First-principles data

Calculations on MnSb [P63/mmc] with DFT (PBE) yield a density of states within about 0.4 eV of the Fermi level of 0.625 states/eV per atom, a spin polarisation near the Fermi level of -17.17 % and a largest spin moment on one atom of 3.429 μB. As measured, MnSb (P63/mmc) has an ordered moment of 3.3 μB (NiAs type, powder, for Mn, 293 K, magnetic form factor extrapolated to zero scattering vector, neutron diffraction).
With r2SCAN meta-GGA, we obtain for AlScIn4As4N2 [P3m1, no. 156] a density of states within about 0.4 eV of the Fermi level of 0.077 states/eV per atom and an energy of mixing from In4ScAlN6 and In4ScAlAs6 in the P3m1 structure of 180.2 meV/atom.
With DFT-LDA, we obtain for a neutral vacancy on the titanium sublattice (V_Ti) (site 3 of 3) in AlInTi6C2 [P4/mmm, no. 123] (30-atom cell) (remark: doubtful: the average over energy may be far from the value at the Fermi level itself, and can even change the other way) a density of states within about 0.4 eV of the Fermi level of 0.669 states/eV per atom.
Calculations on a neutral Ni vacancy in NiTi2 [Fm-3m] (24-atom cell) with PW91 yield a density of states within about 0.4 eV of the Fermi level of 1.705 states/eV per atom.
With DFT (PBE), we obtain for Pd substituting for Ni (next to 4 Co, 4 Fe and 4 Ni) in Fe2Co3Ni3 [P-4m2] (16.7% Pd) a density of states within about 0.4 eV of the Fermi level of 0.842 states/eV per atom, a spin polarisation near the Fermi level of -46.33 %, a net spin moment of the cell of 23.84 μB and a largest spin moment on one atom of 2.814 μB.
With DFT (PBEsol), we obtain for CrTi3Cu2S8 [R-3m, no. 166] (remark: doubtful) a density of states within about 0.4 eV of the Fermi level of 0.349 states/eV per atom and a spin polarisation near the Fermi level of -4.48 %.
Calculations on SrRuO3 (monostrontium ruthenate) [Cmcm, no. 63] with DFT (PBE) yield a density of states within about 0.4 eV of the Fermi level of 0.690 states/eV per atom.
With RPBE, we obtain for MoO3 [Pm-3m] (remark: doubtful) a density of states within about 0.4 eV of the Fermi level of 0.226 states/eV per atom.
With r2SCAN+rVV10, we obtain for TaMoSe4 [P-6m2] a density of states within about 0.4 eV of the Fermi level of 0.348 states/eV per atom.
With DFT (PBEsol), we obtain for tantalum incorporated on the hafnium sublattice (Ta_Hf) (site 2 of 3) in ZrHf5 [P-6m2, no. 187] (1 in 20) a density of states within about 0.4 eV of the Fermi level of 0.966 states/eV per atom.
Calculations on neutral antisite niobium on the titanium sublattice (Nb_Ti) in TiNbS4 [P-6m2, no. 187] (24-atom cell) with r2SCAN+D3(BJ) (remark: doubtful: the cells may differ in a second way, such as a distortion that only some of them made, so their differences needn't come from the stated change) yield a density of states within about 0.4 eV of the Fermi level of 0.590 states/eV per atom.
With DFT-LDA, we obtain for LuRu2Si2 [I4/mmm] a density of states within about 0.4 eV of the Fermi level of 0.488 states/eV per atom.
Calculations on boron incorporated on the nitrogen sublattice (B_N) (next to 3 Hf and 3 Zr) in TiZr2Hf2N5 [R-3m, no. 166] (20% B) with DFT (PBEsol) yield a density of states within about 0.4 eV of the Fermi level of 0.405 states/eV per atom.
Calculations on substitutional cobalt (Co_Cu) in hcp copper (1 in 36) with DFT (PBE) yield a density of states within about 0.4 eV of the Fermi level of 0.344 states/eV per atom, a spin polarisation near the Fermi level of -14.87 %, a net spin moment of the cell of 0.825 μB and a largest spin moment on one atom of 1.025 μB.
Calculations on sulfur incorporated on the selenium sublattice (S_Se) in milotaite (PdSbSe) (1 in 8) with PW91 yield a density of states within about 0.4 eV of the Fermi level of 0.382 states/eV per atom.
Calculations on neutral antisite hafnium on the titanium sublattice (Hf_Ti) in Ti2HfN3 [Immm, no. 71] (30-atom cell) with DFT (PBE) yield a density of states within about 0.4 eV of the Fermi level of 0.408 states/eV per atom.
Calculations on a neutral N vacancy (next to 3 Mo and 3 Ti) in Ti3MoAl2N2 [P3m1] (32-atom cell) with DFT (PBE) yield a density of states within about 0.4 eV of the Fermi level of 0.538 states/eV per atom.
Calculations on Ta substituting for Ir in CaIrO3 [Cmcm] (1 in 6) with DFT (PBE) yield a density of states within about 0.4 eV of the Fermi level of 0.369 states/eV per atom, a spin polarisation near the Fermi level of -14.51 % and a largest spin moment on one atom of 0.519 μB.
With vdW-DF-cx, we obtain for a neutral Hf vacancy (site 2 of 2) in Hf2ZrCN2 [Imm2] (under -1% of biaxial strain in the (001) plane (on the ordered crystal's own axes), 30-atom cell) a density of states within about 0.4 eV of the Fermi level of 0.205 states/eV per atom.
With DFT (PBEsol), we obtain for purple plague (AuAl2) [Fm-3m, no. 225] a density of states within about 0.4 eV of the Fermi level of 0.296 states/eV per atom.
Calculations on a neutral vacancy on the antimony sublattice (V_Sb) (next to 5 Co, 4 Fe and 2 W) in Co2FeWSb2 [Pmma, no. 51] (24-atom cell) with DFT (PBEsol) yield a density of states within about 0.4 eV of the Fermi level of 0.989 states/eV per atom, a spin polarisation near the Fermi level of -32.07 %, a net spin moment of the cell of 16.99 μB and a largest spin moment on one atom of 2.432 μB.
With DFT (PBEsol), we obtain for GeSi2C2Sn [P3m1] a density of states within about 0.4 eV of the Fermi level of 0.115 states/eV per atom.
With WC, we obtain for nitrogen incorporated on the oxygen sublattice (N_O) (4-fold site) in RhCaO3 [Cmcm, no. 63] (16.7% N) a density of states within about 0.4 eV of the Fermi level of 0.333 states/eV per atom, a spin polarisation near the Fermi level of 8.70 %, a net spin moment of the cell of 0.607 μB and a largest spin moment on one atom of 0.158 μB.
With DFT (PBEsol), we obtain for Pt2RuPd3Si3 [Amm2, no. 38] a density of states within about 0.4 eV of the Fermi level of 0.482 states/eV per atom.
With DFT (PBE), we obtain for a neutral vacancy on the aluminum sublattice (V_Al) (site 3 of 5) in Al10WNb [P312, no. 149] (36-atom cell) (remark: doubtful) a density of states within about 0.4 eV of the Fermi level of 0.342 states/eV per atom.
With r2SCAN meta-GGA, we obtain for a neutral vacancy on the titanium sublattice (V_Ti) (site 2 of 2) in Ti3NbO8 [Cmmm, no. 65] (24-atom cell) a density of states within about 0.4 eV of the Fermi level of 0.490 states/eV per atom.
With rev-vdW-DF2, we obtain for a neutral Si vacancy (site 1 of 4) in W3MoSi8 [P2/m] (24-atom cell) a density of states within about 0.4 eV of the Fermi level of 0.362 states/eV per atom.
Calculations on PtPdTe4 [C2/m, no. 12] with DFT (PBE) yield a density of states within about 0.4 eV of the Fermi level of 0.445 states/eV per atom, a Drude plasma energy (mean over directions) of 4.513 eV, a resistivity times mean free path, ρλ (mean over directions) of 17.22 10⁻¹⁶ Ω m² and an energy of mixing from PdTe2 and PtTe2 in the P-3m1 structure of 1.206 meV/atom.
With revPBE, we obtain for palladium incorporated on the gold sublattice (Pd_Au) in In2Au [Fm-3m, no. 225] (1 in 8) (remark: doubtful) a density of states within about 0.4 eV of the Fermi level of 0.333 states/eV per atom.
With PBE+D3(BJ), we obtain for a neutral Sn interstitial in alpha-SnO [P4/nmm] (32-atom cell) a density of states within about 0.4 eV of the Fermi level of 0.163 states/eV per atom.
With r2SCAN meta-GGA, we obtain for gallium incorporated on the silicon sublattice (Ga_Si) in B2 ruthenium monosilicide (1 in 16) a density of states within about 0.4 eV of the Fermi level of 0.127 states/eV per atom.
With DFT (PBE), we obtain for aluminum incorporated on the tin sublattice (Al_Sn) (site 5 of 6) in Sn6Ge3Si5 [P1, no. 1] (1 in 12) (remark: doubtful) a density of states within about 0.4 eV of the Fermi level of 0.120 states/eV per atom.